* Li2NbSe2 [#115]: LDA density of states within about 0.2 eV of the Fermi level 0.739 states/eV per atom
* VNbCN [#156]: PET-OMat-S (machine-learned potential) lowest optical phonon at the zone centre (negative if imaginary) 187.4 cm⁻¹